1. product complex of the gas-phase ligand exchange AlF3 + Al(N(CH3)2)3 → Al(N(CH3)2)F2 + Al(N(CH3)2)2F, singlet: ωB97X-D3(BJ) Al-F distance (bond that the reaction forms) 1.67 Å, Al-F Mayer bond order (bond that the reaction forms) 1.10